compound & symmetry & theory & result \\
\hline
PaTaVO$_{6}$ & P$\bar{3}$1c & hybrid DFT (HSE06) & calculated lowest direct bandgap 2.57 eV; calculated band gap in the presence of spin-orbit coupling 2.44 eV \\
CsKRhCl$_{6}$ & P312 & r2SCAN+rVV10 & calculated lowest direct bandgap 0.32 eV \\
Zn3Ga4Al & R-3m & DFT (r2SCAN) & abs. cross section per particle volume (small sphere in water, 400–700 nm) 3.6 μm²/μm³; abs. cross section per particle volume (small sphere in water, 700–1350 nm) 1.2 μm²/μm³ \\
Au2Zn3Sn2 & P63/mmc & DFT (r2SCAN) & unscreened Drude ħω_p 5.75 eV; lowest unscreened intraband plasma energy over electric-field directions 5.64 eV; lowest plasmon energy 13.47 eV; localized surface plasmon resonance quality factor −ε$_{1}$/ε$_{2}$ at 633 nm 0.46; solar absorptance α$_{s}$ (opaque) 28 %; luminous transmittance of a 10 nm thick film 14 % \\